Ag$_2$HgSiTe$_4$ [I$\bar{4}$2m] by r²SCAN+rVV10 → total magnetic moment per atom 0.00 Bohr magnetons per atom